First-principles data

Ge₂MnSe₄ (R-3m), Re substitutional on Mn (Re_Mn), 1/4 substitution by rVV10 -> density of states within about 0.4 eV of the Fermi energy 0.435 states/eV per atom, largest atomic spin magnetic moment 3.240 μB
Ca₂Pt₇ZnP₃ (I-4m2) by HISS -> density of states within about 0.4 eV of the Fermi energy 0.219 states/eV per atom